Simulation summary

Cs4CaCl6 (space group R-3c) was studied in r2SCAN+rVV10, where its cell volume per atom equals 36.0 A^3/atom.
BaInSn2Br8 (space group P2/m) was studied in r2SCAN+rVV10, where its cell volume per atom equals 35.7 A^3/atom.